Calculated properties

At the r2SCAN, from the optical spectrum level, Ti2N2F (space group #139) shows a Drude plasma frequency of 4.36 eV. According to r2SCAN, from the optical spectrum, Ca9Pd (space group #164) has a Drude plasma frequency of 2.27 eV. According to r2SCAN, from the optical spectrum, ZnGa3Al2As6 (space group #115) has a Drude plasma frequency of 2.29 eV. At the r2SCAN+rVV10, from the optical spectrum level, BiTe (space group #225) shows a Drude plasma frequency of 10.21 eV. At the PBEsol, from the optical spectrum level, Li3SnTe (space group #129) (wavelength: 555, thickness: 200) shows a Drude plasma frequency of 4.21 eV. At the PBEsol, from the optical spectrum level, ZnSc8Hf6N15 (space group C2/m) (wavelength: 633, thickness: 10) shows a Drude plasma frequency of 4.75 eV. According to r2SCAN, from the optical spectrum, Sc3Zr3TaN8 (space group #166) has a Drude plasma frequency of 4.58 eV. At the r2SCAN, from the optical spectrum level, SnWO4 (space group #14) shows a Drude plasma frequency of 1.30 eV. At the r2SCAN, from the optical spectrum level, Pd3CuZn5 (space group #107) shows a Drude plasma frequency of 7.10 eV. At the r2SCAN+rVV10, from the optical spectrum level, BaScSi (space group #129) (wavelength: 633, thickness: 10) shows a Drude plasma frequency of 2.10 eV. At the r2SCAN+rVV10, from the optical spectrum level, MgSn2S4 (space group #227) shows a Drude plasma frequency of 3.30 eV. According to r2SCAN, from the optical spectrum, NaSrS (space group P4/nmm) has a Drude plasma frequency of 2.71 eV.